Task: estimate the SevenNet-l3i5+D3(BJ) (machine-learned potential) result for HfSn3SSe7 [P3m1].
Answer: shear modulus (Hill average) 16.59 GPa, Young's modulus (Hill average) 42.24 GPa, elastic constant C11 91.67 GPa, elastic constant C12 34.71 GPa, elastic constant C13 14.08 GPa and elastic constant C33 27.43 GPa

Q: What does r2SCAN give for MoNi7 [Fm-3m] (-3% biaxial strain in the (001) plane)?
A: The density of states within about 0.2 eV of the Fermi level is 1.003 states/eV per atom, the spin polarisation near the Fermi level is -31.59 %, the largest spin moment on one atom is 0.879 μB, the energy relative to the unstrained cell is 18.18 meV/atom and the mean in-plane stress, positive in tension is -9.317 GPa.

Task: estimate the MS-PBEl result for C20H12N4NiS8 [P-1].
Answer: density of states within about 0.4 eV of the Fermi level 0.091 states/eV per atom, spin polarisation near the Fermi level -20.53 % and largest spin moment on one atom 0.315 μB

Task: estimate the BEEF-vdW result for Fe5CoZn2 intermetallic [Pbam].
Answer: density of states within about 0.4 eV of the Fermi level 0.684 states/eV per atom, spin polarisation near the Fermi level -47.68 % and largest spin moment on one atom 2.550 μB

Task: estimate the PBEsol result for BaMnO2 (barium manganese oxide) [P3121].
Answer: formation energy -2.06 eV/atom

Q: What does r2SCAN give for SrPtO3 (strontium platinum oxide) [Imma]?
A: The formation energy is -1.67 eV/atom.

Q: What does PBEsol give for HfVRuNi intermetallic [P4mm]?
A: The density is 11.35 g/cm³, the mean distance to the nearest neighbour is 2.573 Å, the lattice constant a is 2.996 Å, the lattice constant c is 6.348 Å and the mean distance from the V site to its 8 nearest neighbours is 2.512 Å.

Q: What does PBEsol give for In4BP4Sb [Imm2]?
A: The lowest optical phonon at the zone centre (negative if imaginary) is -136.4 cm⁻¹.

Task: estimate the PBEsol result for NbSi5C6 [P-4m2].
Answer: bulk modulus 214 GPa

Task: estimate the r2SCAN+D3(BJ) result for ordered TiS0.5Se0.5Te [R3m].
Answer: volume 23.9 Å³/atom

Q: What does mBEEF give for CdBiSeS [R3m]?
A: The density of states within about 0.2 eV of the Fermi level is 0.537 states/eV per atom.

Q: What does PBEsol give for Zn3STe2 [I212121]?
A: The formation energy is -0.34 eV/atom.